Computed values

[r²SCAN] interstitial fluorine in a stack of amorphous Al2O3 sandwiched between Ru(0001) electrodes, 3.5 Å inside the electrode from interface 2, 10.5×10¹³ per cm² (remark: one site in one model; not checked against measurements): formation energy at the electrode's Fermi level (against F2 molecules) = 2.66 eV
[LAK] interstitial O in a stack of monoclinic HfO2(010) between TiN(001) electrodes with 3.7 extra O per nm², 6.9 Å from the electrode's outer plane at interface 1, in the monoclinic HfO2, 9.4×10¹³ per cm² (remark: one site in one model; the defect moves or rebonds away from this site; a lone defect's would differ; only one void was searched; not checked against measurements): formation energy at the electrode's Fermi level (against O2 molecules) = -0.85 eV